First-principles data

We ran HSE06 + spin-orbit coupling on hole carriers in MgCdSe₂ in Pmc2₁, No. 26 and found that its peak τ-scaled power factor σS²/τ at room temperature is 7.1 ×10¹⁰ W/(m K² s), its peak τ-scaled power factor σS²/τ at 600 K is 19 ×10¹⁰ W/(m K² s) and its peak τ-scaled power factor σS²/τ at 900 K is 33 ×10¹⁰ W/(m K² s).
We ran r²SCAN+rVV10 on Sr6Te3Se2S in C2/m (at 600 K) and found that its 100 × F_cubic/F_harmonic at classical thermal displacements is 26, its 100 × τ_4ph⁻¹/τ_total⁻¹ for heat-carrying modes is 16 and its tunnelling contribution as a percentage of thermal conductivity is 11.